Task: estimate the DFT (LDA) result for a 2D sheet of Sn<sub>3</sub>HfS<sub>8</sub>.
Answer: ionization potential (IP) 6.79 eV

Task: estimate the DFT-PBE result for a sheet of GaS (+1.6% uniaxial strain in its plane, at right angles to a shortest lattice vector, other dimensions held).
Answer: ionization potential (IP) 6.18 eV

Task: estimate the HSE06@PBE result for a 2D sheet of W<sub>3</sub>Se<sub>5</sub>S (remark: doubtful).
Answer: ionization potential (IP) 5.23 eV

Q: What does DFT (LDA) give for a sheet of Si2AsP (+4% biaxial strain in its plane) (remark: doubtful)?
A: The ionization potential (IP) is 5.82 eV.

Q: What does DFT-r2SCAN give for a 2D sheet of In<sub>6</sub>Se<sub>5</sub>S?
A: The ionization potential (IP) is 6.29 eV.

Q: What does DFT (LDA) give for a 2D sheet of GaSbSe<sub>2</sub>Te (remark: doubtful)?
A: The ionization potential (IP) is 5.13 eV.

Task: estimate the DFT (LDA) result for a 2D sheet of Bi<sub>3</sub>Sb<sub>3</sub>SeS<sub>2</sub>Te<sub>6</sub> (ε<sub>biax</sub> = -1.6% in plane) (remark: doubtful).
Answer: ionization potential (IP) 5.00 eV

Task: estimate the RPBE result for a 2D sheet of GeBi<sub>2</sub>S<sub>2</sub>Te<sub>2</sub> (ε<sub>biax</sub> = +1% in plane) (remark: doubtful).
Answer: ionization potential (IP) 5.25 eV